First-principles data

HSE06 gives C7H9N3O (space group P21/c) a calculated direct gap E<sub>g</sub>^dir of 3.88 eV and a calculated electronic band gap E<sub>g</sub> with SOC included of 3.70 eV. r2SCAN predicts that triclinic potassium lithium bismuth fluoride KLiBi<sub>2</sub>F<sub>8</sub> (space group P-1) has a calculated direct gap E<sub>g</sub>^dir of 4.67 eV and a calculated electronic band gap E<sub>g</sub> with SOC included of 4.01 eV.